DFT results

compound & symmetry & functional & V$_{zz}$ at the Al nucleus [×10²¹ V/m²] & asymmetry parameter of the electric field gradient at Al & magnitude of the Al quadrupole coupling constant [MHz] & highest-frequency Al NQR line [MHz] \\
\hline
tetragonal AlPt$_{3}$ & P4/mbm, tetragonal & r²SCAN & -1.09 & 0.92 & 3.85 & 1.03 \\